Calculations on the (100) surface plane of NbTiO4 in I-4m2 (5.9 Å film) with DFT (PBE) yield a magnetic moment of 0.00 μ_B/atom.

Calculations on a (10-10) slab of Ta2C (about 8 Å thick, with Ti for the outermost Ta) with DFT (PBEsol) yield a magnetic moment of 0.19 μ_B/atom.

With DFT (PBE), we obtain for the (11-20) surface plane of CoFe in R-3m (6.3 Å film) a magnetic moment of 2.19 μ_B/atom.

Calculations on Co3Fe2Ni in Pmm2 with DFT (r2SCAN) yield a magnetic moment of 1.92 μ_B/atom.

With r2SCAN+rVV10, we obtain for the (001) surface plane of α-Sr2VO4 in I4/mmm (18.8 Å film) a magnetic moment of 0.14 μ_B/atom.

With DFT (LDA), we obtain for the (100) surface plane of CrCS in Pmn21 (5.8 Å film) (remark: doubtful: the cells may differ in a second way, such as a distortion that only some of them made, so their differences needn't come from the stated change) a magnetic moment of 0.32 μ_B/atom.

With DFT (PBE), we obtain for a (110) slab of MnCoPtNi (about 8 Å thick (on the ordered crystal's own axes)) a magnetic moment of 1.60 μ_B/atom.

Calculations on the (100) surface plane of MnFeNi2 in I-4m2 (5.3 Å film) with DFT (r2SCAN) yield a magnetic moment of 2.10 μ_B/atom.